Calculated properties

Calculations on H vacancy in C12H18Al2Cl6S2 [C2/c] with HSE06 yield an E(+/0) - E_VBM of 0.10 eV, a donor ionization energy (+/0) of 5.10 eV, an acceptor ionization energy (0/−) of 4.35 eV and an E_CBM - E(0/−) of 0.84 eV.